DFT results

AgTi<sub>2</sub>Zn (space group P4/mmm)
functional: r²SCAN
calculated band gap E<sub>g</sub>: 0.0 eV